Computed values

hybrid DFT (HSE06) run on Na5HCl4 (I4/mmm), (100) surface, 3.9 Å film finished: surface energy σ = 0.27 J/m²
HSEsol run on AuLa₂Sb₄ (No. 115), neutral Sb_Au center, 28 atoms/cell finished: density of states N(E) averaged over approximately E_F ± 0.4 eV = 0.307 states/eV per atom
DFT (r2SCAN) run on AlGa₅As₅Sb (No. 8), S_Sb center, site fraction 1/4 finished: cell parameter a = 7.014 angstrom, b-axis length = 12.17 angstrom, length of lattice vector c = 7.037 angstrom, doped-site bond distance d_avg, averaged over the 4 nearest neighbours = 2.495 angstrom, volume change per atom = -0.524 %
r2SCAN+SOC run on Ga₃Rh₄Sc (No. 166), (101̄0) surface plane, thickness t = 6.2 Å finished: work function Φ = 4.19 eV
DFT (r2SCAN) run on Al₂NiRu₂ (No. 107), (110) surface plane, thickness t = 8.3 Å finished: surface energy σ = 2.10 J/m²
DFT (r2SCAN) run on ScZr9Al2 (P4/mmm) finished: cell parameter a = 4.435 angstrom, length of lattice vector c = 13.32 angstrom
rVV10 run on TcNa₂I₆ (No. 148) finished: V/N = 34.5 Å^3/atom
PET-OMat-S (machine-learned potential) run on NiRuLaAs₂ (No. 129), (100) surface plane, thickness t = 8.5 Å finished: surface energy σ = 1.14 J/m²
optPBE-vdW run on FeHf₆Ge₂ (No. 157) finished: density of states N(E) averaged over approximately E_F ± 0.4 eV = 0.978 states/eV per atom
DFT-PBEsol run on NiGe2 (Fm-3m) finished: single-crystal elastic constant C44 = 36.87 GPa, Poisson's ratio (Hill) = 0.371, longitudinal sound velocity v_l (polycrystalline) = 4.829 km s⁻¹, v_t (polycrystal) = 2.186 km s⁻¹, Debye temperature from elastic wave velocities = 296.4 K
DFT (r2SCAN) run on zircon-type VScO₄, Sn_Sc center, site fraction 1/6 finished: net μ_spin per cell = 1 μ_B, maximum local spin moment = 0.158 μ_B
optB88-vdW run on NiCaGe (No. 129), In_Ge center, site fraction 1/8 finished: density of states N(E) averaged over approximately E_F ± 0.4 eV = 0.692 states/eV per atom